Calculated properties

Calculations on Y<sub>4</sub>MgSe<sub>7</sub> in No. 8 with r2SCAN + SOC yield a valence spin splitting of 0.00 meV, a valence spin splitting coefficient α of 0.05 eV Å and a conduction spin splitting of 0.00 meV.

With r2SCAN, we obtain for V4Mo5Cr in P4/mmm a reflectance (450 nm) of 57 %, a reflectance (550 nm) of 60 %, a reflectance (633 nm) of 61 % and a reflectance (650 nm) of 62 %.

With r2SCAN shifted to the HSE06 gap, we obtain for Cs3AlGe2O7 in C2/c a refractive index at 589 nm (along c) of 1.66, a refractive index at 589 nm (along b) of 1.67 and a refractive index at 589 nm (perpendicular to the bc plane) of 1.68.

With r2SCAN, we obtain for rhombohedral ZnPd₆Ba₂B in #166 a field gradient Vzz (Ba) of -2.70 ×10²¹ V/m², a field gradient's asymmetry (Ba) of 0.00, a quadrupole coupling size (Ba) of 15.4 MHz, a highest NQR line (Ba) of 7.71 MHz, a field gradient Vzz (Pd) of -7.96 ×10²¹ V/m² and a field gradient's asymmetry (Pd) of 0.39.

With r2SCAN+rVV10, we obtain for CsCaPmBr<sub>6</sub> in No. 163 a nearest neighbours (Pm–Br) of 2.87 Å, a nearest neighbours (Ca–Br) of 2.89 Å and a nearest neighbours (Cs–Br) of 3.56 Å.

Calculations on Li<sub>4</sub>Gd<sub>3</sub>Si<sub>4</sub> in No. 71 with r2SCAN yield a formation energy of -0.6 eV per atom.

With r2SCAN, we obtain for Zr<sub>3</sub>NiRhPtAl<sub>3</sub> in No. 174 a colour CIELAB (L*) of 80, a colour CIELAB (a*) of -3, a colour CIELAB (b*) of 5 and a colour CIELAB (C*) of 6.

Calculations on RbCoMoCl<sub>6</sub> in No. 5 with r2SCAN+U+rVV10 yield a site moments (Co) of 2.67 μB and a site moments (Mo) of -2.15 μB.

With r2SCAN, we obtain for Ca<sub>2</sub>Co<sub>2</sub>GeC in No. 71 a net magnetic moment of 0.0 μB per atom.

With r2SCAN, we obtain for NaMoSbO<sub>5</sub> in No. 14 an energy above hull of 0.0 meV/atom, a cohesive energy of 4.90 eV/atom, a density of 4.15 g/cm³ and a formation energy with spin-orbit coupling of -1.961 eV/atom.

With r2SCAN+rVV10, we obtain for La<sub>6</sub>C<sub>2</sub>N in No. 12 an elastic constant (C11) of 50.3 GPa, an elastic constant (C12) of 24.0 GPa, an elastic constant (C13) of 43.8 GPa, an elastic constant (C22) of 92.0 GPa, an elastic constant (C23) of 21.0 GPa and an elastic constant (C33) of 46.5 GPa.

With r2SCAN, we obtain for Sb-121 Mossbauer data on Nb<sub>8</sub>Co<sub>2</sub>RhSb<sub>4</sub> in No. 121 an isomer shift against InSb (Sb) of 2.25 mm/s, a quadrupole coupling (Sb) of -2.78 mm/s, a field gradient Vzz (Sb) of 6.33 ×10²¹ V/m² and a field gradient's asymmetry (Sb) of 0.02.

Calculations on KBaMnO<sub>4</sub> in No. 62 with r2SCAN+U yield an energy above hull of 0.0 meV/atom and a density of 4.23 g/cm³.

With r2SCAN, we obtain for La2Mg3In4 in Cmce a colour CIELAB (L*) of 83, a colour CIELAB (a*) of 0.00, a colour CIELAB (b*) of 4 and a colour CIELAB (C*) of 4.

Calculations on In<sub>5</sub>Sn in No. 155 with r2SCAN yield a colour CIELAB (L*) of 97, a colour CIELAB (a*) of 0.00, a colour CIELAB (b*) of 0.00 and a colour CIELAB (C*) of 0.00.

With r2SCAN+U, we obtain for Ti<sub>2</sub>WO<sub>6</sub> in No. 12 a bulk over shear modulus of 2.01, a longitudinal sound speed of 7.76 km/s, a transverse sound speed of 4.24 km/s, a mean sound speed of 4.73 km/s, a Debye temperature of 640 K and a minimum lattice thermal conductivity of 1.9 W/(m K).

Calculations on Ca2Rh3As2 in C2/m with r2SCAN yield a colour CIELAB (L*) of 73, a colour CIELAB (a*) of 1, a colour CIELAB (b*) of 1 and a colour CIELAB (C*) of 1.

With r2SCAN, we obtain for YPd<sub>2</sub>GaSi in No. 129 an interband ε2 (3 eV) of 5.9 and an interband ε2 (5 eV) of 7.4.

Calculations on Mn2Fe4Ga2C in P4/mmm with r2SCAN yield an electrons per atom (filled shells, Mn 3d) of 5.6, a band centre from the Fermi level (filled shells, Mn 3d) of -3.07 eV, an electrons per atom (filled shells, Fe 3d) of 6.7, a band centre from the Fermi level (filled shells, Fe 3d) of -2.84 eV, an electrons per atom (filled shells, Ga 4s) of 1.3 and a band centre from the Fermi level (filled shells, Ga 4s) of -7.64 eV.

With r2SCAN, we obtain for Ta<sub>2</sub>Pt<sub>9</sub>Al in No. 123 an elastic constant (C11) of 375 GPa, an elastic constant (C12) of 217 GPa, an elastic constant (C13) of 208 GPa, an elastic constant (C33) of 370 GPa, an elastic constant (C44) of 109 GPa and an elastic constant (C66) of 121 GPa.

With r2SCAN+rVV10, we obtain for Cs<sub>4</sub>Pm<sub>3</sub>BiS<sub>8</sub> in No. 166 a hole mass (in the ab plane) of 1.0 m_e and a hole mass (along c) of 4.1 m_e.

With r2SCAN, we obtain for CaPd<sub>4</sub>ZnGa<sub>2</sub> in No. 166 an electrons per atom (filled shells, Ga 4p) of 2.4 and a band centre from the Fermi level (filled shells, Ga 4p) of -3.17 eV.

Calculations on V<sub>2</sub>NiPt<sub>3</sub> in No. 65 with r2SCAN yield a states at the Fermi level of 0.92 per eV per atom.

Calculations on Sr<sub>2</sub>MnO<sub>3</sub>Cl in No. 129 with r2SCAN+U yield a colour CIELAB (L*) of 39, a colour CIELAB (a*) of 2, a colour CIELAB (b*) of 3 and a colour CIELAB (C*) of 4.